Computed values

Pb<sub>2</sub>In<sub>2</sub>S<sub>3</sub>Po<sub>2</sub> (space group P-3m1) was studied in DFT (LDA), where its average DOS within approximately ±0.2 eV of the Fermi level equals 0.122 states/eV per atom.
Within DFT-HSE06, In<sub>2</sub>AlSbAs<sub>2</sub> (space group P-3m1) is found to have an average DOS within approximately ±0.2 eV of the Fermi level of 0.347 states/eV per atom.
Pd<sub>5</sub>Cu<sub>2</sub>Sb (space group I4/mmm) was studied in DFT (LDA), where its average DOS within approximately ±0.2 eV of the Fermi level equals 0.453 states/eV per atom.
Within DFT-PBEsol, HfTi<sub>3</sub>C<sub>3</sub>Si (space group R3m) is found to have an average DOS within approximately ±0.2 eV of the Fermi level of 0.282 states/eV per atom.
Mg2Sc2Ti (space group I4/mmm) (+2.25% shear strain between [001] and [110]) was studied in BLYP, where its average DOS within approximately ±0.2 eV of the Fermi level equals 0.888 states/eV per atom.
Within r2SCAN-L, Cu<sub>2</sub>ZnSi<sub>2</sub> (space group C2/m) (+2% biaxial strain in the (001) plane) is found to have an average DOS within approximately ±0.2 eV of the Fermi level of 0.323 states/eV per atom.
Within DFT-PBEsol, B2 CoGa (at 10 GPa) is found to have an average DOS within approximately ±0.2 eV of the Fermi level of 0.657 states/eV per atom and a mean Fermi velocity ⟨v<sub>F</sub>⟩ of 2.760 10⁵ m/s.
Ti3Se4 (space group C2/m) (+1.5% uniaxial strain along [001], other dimensions held) was studied in DFT-PBEsol, where its average DOS within approximately ±0.2 eV of the Fermi level equals 0.843 states/eV per atom, its DOS spin polarization near E<sub>F</sub> equals 5.86 %, its maximum spin magnetic moment on a single atom equals 0.105 μ_B, its strain energy equals 1.442 meV atom⁻¹ and its longitudinal stress in uniaxial tension (+) or compression (−) equals 1.875 GPa.
Within r2SCAN-L, V<sub>3</sub>Ta<sub>5</sub> (space group P4/mmm) is found to have an average DOS within approximately ±0.2 eV of the Fermi level of 1.642 states/eV per atom.
Within MS1, TiRuRhB (space group F-43m) is found to have an average DOS within approximately ±0.2 eV of the Fermi level of 0.089 states/eV per atom.
Within OFR2, SnGePb<sub>4</sub> (space group Cm) (-3% uniaxial strain along [010]) is found to have an average DOS within approximately ±0.2 eV of the Fermi level of 0.221 states/eV per atom.
Within rVV10, IrPtSi<sub>2</sub> (space group Pmc2<sub>1</sub>) is found to have an average DOS within approximately ±0.2 eV of the Fermi level of 0.156 states/eV per atom.